compound  symmetry  case  theory  calculated widest band gap in the vicinity of the Fermi level [eV]  calculated gap between the highest occupied and lowest unoccupied levels [eV]
Ba2 Hf3 O9 Sr1  No. 10  -  DFT-PBE  3.661  3.661
Al4AsSb3  Cm  -  PBE+D3  0.906  0.906
Lu2 Nb1 O8 V1  No. 82  neutral Va_Lu center (site 1 of 2), 24-atom cell  DFT-PBEsol  2.630  0.000
Ge8 S2 Se5 Te1  No. 6  -  DFT-PBE  0.619  0.619